Within HSE06 on r2SCAN geometries, an In atom (with a share of the trapped electrons; neighbours O at 2.21, 2.22, 2.25 and 2.36 Å; nearest metal Zn at 2.72 Å; 1.84 Å from the defect) at an O vacancy holding one H (charge -1; as H on metal; the missing O was bonded to 3 In and 1 Zn; nearest metals Zn at 1.8 Å, In at 1.8 Å, In at 2.2 Å, Zn at 2.9 Å and In at 3.2 Å) in In-Zn-O in the amorphous phase (In:Zn at. ratio 2:1) (remark: such values missed their lab check, which had only other elements; a learned potential made the glass; it may ionize in a larger cell; metals trap two of the electrons, and in HSE06 such forms are almost never as stable as charge +1) is found to have a quadrupole coupling C_Q of ¹¹⁵In of -340 MHz and a field-gradient asymmetry η of 0.83.
A V_N center in beta-silicon nitride in P6_3/m (charge +3, on the N site with 3 Si at 1.73 Å, atom: N with 3 Si at 1.66 to 1.77 Å, 2.8 Å from the defect) was studied in PBEsol ΔSCF on r2SCAN geometries (remark: such values missed their lab check), where its core-level N 1s binding-energy shift (relative to the same site in the perfect crystal) equals 2.07 eV and its core-level N 1s binding-energy shift (relative to the mean over N's sites in the perfect crystal) equals 2.17 eV.
wurtzite Al0.75Sc0.25N containing 8.33 at.% yttrium relative to total cations (biaxially strained (-1%) (0001) film, single Al32Sc12Y4N48 SQS, coherent polarization reversal through the layered hexagonal phase) was studied in LDA, where its spontaneous polarization (half the charge switched along c) equals 114.7 μC/cm².
Within PBEsol, O diffusion in bulk fcc Cu (remark: the same calculation in r2SCAN missed its lab check) is found to have a migration barrier of the interstitial O of 0.57 eV.
The reaction [C6H6N]* + Hf(NMe2)4 → NMe2* + [C6H6N]Hf(NMe2)3* (Hf(NMe2)4 = tetrakis(dimethylamido)hafnium) at a full inhibitor layer of aniline (bound by aniline + OH* → C6H6N* + H2O; 2.3 per nm²) on hydroxylated m-ZrO2(-111) surface (4.5 bridging OH/nm²) (in-plane cell area 1.33 nm², pressure of the gas 10 Pa) was studied in transition-state theory on r2SCAN+rVV10 (remark: not checked against measurements; from a constrained structure, not a true saddle; in the adsorbed product the ligand only bridges to the surface; the product can fall back, so it assumes a further step that takes 1 s; the top may be a constrained point on the way into the layer; with estimated vibrations), where its log10 of the net rate per site in s⁻¹, ignoring competing reactions (150 °C) equals -12.9, its log10 of the net rate per site in s⁻¹, ignoring competing reactions (250 °C) equals -14.5 and its log10 of the net rate per site in s⁻¹, ignoring competing reactions (350 °C) equals -15.6.
Within ωB97X-D3(BJ), gaseous SF3Br⁻ (doublet, anion of: bromotrifluorosulfur) is found to have a Hirshfeld spin population on the Br atom of 0.40.
Within PBEsol on r2SCAN+rVV10 geometries, an isolated slab with 5 metal-atom layers built from bulk ferroelectric Pca21 Hf0.5Zr0.5O2 in the (111) orientation (polar axis c, Hf and Zr in alternate planes, at -3% biaxial strain, bare, faces named by its polarization as cut) (remark: not checked against measurements) is found to have an energy of the equally strained crystal that it was cut from relative to the bulk monoclinic (P21/c) phase without strain of 126.6 meV per cation.
Within r2SCAN, a stack of SiO2 on the polar faces of 4H-SiC (model 3) (interface 1, the Si face, (0001), of 4H-SiC against SiO2) (remark: one small model of the interface; the same calculation in HSE06 missed its lab check) is found to have a valence band offset (VBM of 4H-SiC less that of amorphous SiO2) of 2.08 eV and a conduction band offset (CBM of amorphous SiO2 less that of 4H-SiC) of 1.68 eV.
Within PBE0-D3(BJ)//ωB97X-D3(BJ), the gas-phase dissociative ionization e⁻ + InCl3(NHMe2) → InCl2(NHMe2)⁺ + Cl + 2 e⁻ (remark: not checked against measurements) is found to have a thermochemical threshold energy at 0 K of 10.76 eV.
The band of the torsion of CH3 bonded to N (4 modes per cell) at the reacting site after the step Ge-H* + Hf(NEtMe)4 → Ge-Hf(NEtMe)3* + HNEtMe on hydrogen-terminated germanium (100)-(2×1) with one hydrogen atom at each end of every dimer (supercell cross-section 1.3 nm²) was studied in r2SCAN+rVV10 (remark: the product may have lower forms), where its share of the named motion in the band equals 63 %.
Within PBE0-D3(BJ)/SMD//B3LYP-D4, the aqueous reaction H3PO4 + Y(OH)2(OY(OH)2(H2O))(H2O) → Y(OH)2(OP(O)(OH)2)(H2O) + Y(OH)3(H2O) (in pure water, 1 M undissociated molecules, continuum solvation only) (remark: checked against only a few measurements) is found to have a Gibbs energy of reaction at 25 °C of -32.4 kJ/mol.
the unimolecular decomposition of the isolated, weakly bound AlCl2(PH3)⁻ complex to AlCl2⁻ and PH3 was studied in ωB97M-V//ωB97X-D3(BJ) (remark: not checked against measurements), where its dissociation energy at 0 K equals 0.16 eV.
Within r2SCAN, the Si_Ga–H_i center in gallium nitride (GaN) (charge 0, Cs symmetry, atom: the defect's H, with 1 Si and 2 Ga as neighbours) is found to have an on-site force constant (stiffest axis, with all other atoms held) of 11.3 eV/Å², an on-site force constant (middle axis, with all other atoms held) of 7.67 eV/Å², an on-site force constant (softest axis, with all other atoms held) of 6.43 eV/Å² and a harmonic zero-point energy with H less that with D of 81 meV.
AsH3/m-HfO2(-111) (clean surface) (adsorbed without dissociation, 0.76/nm²) was studied in rev-vdW-DF2//r2SCAN+rVV10 (remark: not checked against measurements), where its adsorption energy (negative if bound) equals -0.53 eV.
Within r2SCAN on r2SCAN+rVV10 geometries, an O atom (bonded to C, and to 2 Ru of the surface) of intact adsorbed HCHO on bare Ru(0001) (coverage 0.99 per nm²) is found to have a Bader charge of O (ground state) of -1.01 e, a Bader charge of O (with the core hole, counting its charge) of -0.70 e and an adsorbate's gain of Bader electrons with the core hole (which overstates the charge transfer) of 0.74.
Within HSE06 ΔSCF on r2SCAN geometries, the V_Zn–H_i center in IGZO (InGaZnO4) in P2/m (Ga and Zn ordered in rows, charge -1, atom: O with 1 H at 0.98 Å and 3 In at 2.22 to 2.23 Å, 1.0 Å from the defect) (remark: such values missed their lab check) is found to have a core-level O 1s binding-energy shift (relative to the same site in the perfect crystal) of 1.41 eV and a core-level O 1s binding-energy shift (relative to the mean over O's sites in the perfect crystal) of 1.18 eV.